Computed values

formula	theory	remark	single-path rate of terrace migration by hopping at 25 °C [s⁻¹]	single-path rate of terrace migration by hopping at 100 °C [s⁻¹]	single-path rate of terrace migration by hopping at 250 °C [s⁻¹]	single-path rate of terrace migration by hopping at 400 °C [s⁻¹]
a single Nb adatom at a B step (with a triangular microfacet) of Ir(111)	transition-state theory on RPBE with r2SCAN+rVV10's prefactor	the same calculation in r2SCAN+rVV10 missed its lab check on barriers	47000	1.7e+06	1.1e+08	1.1e+09